Zn4Ni2Y3 in C2/m, No. 12 by r²SCAN -> d_NN(Ni–Zn) 2.45 Å, d_NN(Y–Ni) 2.94 Å, d_NN(Y–Zn) 2.94 Å
C16H17BrClNO2 in P-1, No. 2 by r2SCAN+rVV10 -> hole effective mass at 6° from the b axis 15 m_e, hole mass along an axis tilted 21° from [101] 35 m_e
CeLiBrCl4 in C2/m, No. 12 by r2SCAN+rVV10 -> ΔE(VB1–VB2) 0.48 eV
PuNaI4 in C2/m, No. 12 by r2SCAN+rVV10 -> electron effective mass m_n* (density of states) 20 m_e, electron effective density of states (Nc) at 300 K 2.3e+21 cm^-3, energy offset of the next same-spin conduction band 0.08 eV, density of states effective mass of holes 26 m_e, VB effective density of states at 300 K 3.3e+21 cm^-3, separation of the two highest valence bands in the VBM spin channel 0.11 eV
LiAlF4 (lithium tetrafluoroaluminate) in C2/c, No. 15 by r²SCAN -> d_NN(Al–F) 1.78 Å, d_NN(Li–F) 1.85 Å
Zr6C5 in C2/m, No. 12 by r²SCAN (remark: metallic, and in good metals electrons carry most of the heat) -> carrier thermal conductivity at 300 K according to the Wiedemann–Franz law 36 W/(m·K), K/G 1.30, longitudinal elastic wave velocity (v_l) 7.79 km/s, transverse sound velocity 4.80 km/s, average speed of sound 5.29 km/s, Debye temperature 649 K, κ_min 1.6 W/(m·K)
IrNiTiMg in F-43m, No. 216 by r²SCAN -> magnitude of the spin contribution to the nickel magnetic moment in the presence of SOC 0.45 Bohr magnetons, net spin moment with SOC 0.57 μB per formula unit
AuAg2Ca2 in C2/m, No. 12 by r²SCAN -> Im ε_inter at ħω = 3 eV 4.8, Im ε_inter at ħω = 5 eV 4.0
In3ZnCo2Sc3 in P-6, No. 174 by r²SCAN -> scandium 3d density of states at the Fermi energy per eV per scandium atom 0.82, cobalt 3d density of states at the Fermi energy per eV per cobalt atom 0.89, zinc 3d density of states at the Fermi energy per eV per zinc atom 0.008, indium 5s density of states at the Fermi energy per eV per indium atom 0.025, indium 5p density of states at the Fermi energy per eV per indium atom 0.49
Sr5Al5Ge in P-6m2 by r²SCAN -> Im ε_inter at ħω = 3 eV 12, Im ε_inter at ħω = 5 eV 4.9
CrMn3Li2O8 in C2/m, No. 12 by r2SCAN+U -> spin splitting between the valence band edges 0.79 eV, conduction band edge splitting ΔE_c between spin channels 0.75 eV
USr2Li3Se6 in C2/m, No. 12 by HSE06 -> calculated band-gap energy 2.23 eV
Zn8NbTa3 in P3m1, No. 156 by r²SCAN -> distance between nearest zinc atoms 2.42 Å, d_NN(Ta–Zn) 2.90 Å, d_NN(Nb–Zn) 2.91 Å
Al4Mo2Zr in I4/mmm, No. 139 by r²SCAN -> magnitude of C_Q(Mo) 5.84 MHz, highest Mo NQR frequency 1.75 MHz, EFG V_zz (Al) -2.91 ×10²¹ V/m², Al-site field-gradient asymmetry parameter 0.12, magnitude of C_Q(Al) 10.3 MHz, highest Al NQR frequency 3.09 MHz
CaLu2S4 in Pnma by r²SCAN -> C11 117 GPa, C12 40.6 GPa, C13 51.7 GPa, C22 154 GPa, C23 33.9 GPa, C33 116 GPa
IrPd2Pt in P4mm by r²SCAN -> N(E_F) with SOC 1.54 per eV per atom
In3TiHf4 in P4/mmm, No. 123 by r²SCAN -> EFG V_zz (Ti) -2.12 ×10²¹ V/m², Ti-site field-gradient asymmetry parameter 0.00, magnitude of C_Q(Ti) 12.6 MHz, highest Ti NQR frequency 2.71 MHz
AlZn2Sr6 in Immm, No. 71 by r²SCAN -> plasma energy 1.91 eV, Fermi velocity v_F (rms) 2.90 ×10⁵ m/s, resistivity–mean free path product (ρλ) 42.1 ×10⁻¹⁶ Ω m², lowest free-carrier plasma energy 1.76 eV, largest principal plasma frequency 2.06 eV, best-axis ρλ 39.9 ×10⁻¹⁶ Ω m²
C9H12BIO5 in P-1 by r2SCAN+rVV10 -> ΔE(VB1–VB2) 0.22 eV
Ag2TlIBr2 in P21/m, No. 11 by r2SCAN+rVV10 -> formation energy -0.53 eV atom⁻¹
CdMgS2 in I41/amd, No. 141 by r2SCAN shifted to the HSE06 gap -> ordinary refractive index at 589 nm 2.62, n_c(589 nm) 2.54
CoLa2F8 in C2/m, No. 12 by r2SCAN+U -> electron effective mass m_n* (density of states) 9.2 m_e, electron effective density of states (Nc) at 300 K 7e+20 cm^-3, energy offset of the next same-spin conduction band 0.67 eV, ΔE from CBM to opposite-spin CBM 0.76 eV, density of states effective mass of holes 27 m_e, VB effective density of states at 300 K 3.5e+21 cm^-3
BaNO3Cl in Pnma, No. 62 by r²SCAN -> formation energy -1.62 eV atom⁻¹
V2Ga2O7 in C2/c, No. 15 by r2SCAN+U -> occupation n_4s per Ga atom 0.5, VBM-referenced center of mass of the occupied Ga 4s partial DOS -7.84 eV, occupation n_4p per Ga atom 0.7, VBM-referenced center of mass of the occupied Ga 4p partial DOS -5.81 eV, occupation n_3d per V atom 3.0, VBM-referenced center of mass of the occupied V 3d partial DOS -4.03 eV